Simulation summary

thermal ALD recipe for Rh on Rh(111) that doses ethylcyclopentadienylrhodium dicarbonyl, O2 and CH3OH in that order, doses: 10 Pa for 2 s then 100 Pa for 10 s then 100 Pa for 10 s, with 5 s purges
functional: a mean-field microkinetic model on r²SCAN+rVV10//rev-vdW-DF2 (worse than guessing on published processes)
remark: this model missed its lab check; the model has no sink for the precursor's carbon, so any that stays limits growth; the slab's lower magnetic state isn't used; self-limited growth
net Rh gain per ALD cycle at a substrate temperature of 300 °C: 3.0 atoms/nm²
net Rh gain per ALD cycle at a substrate temperature of 400 °C: 3.1 atoms/nm²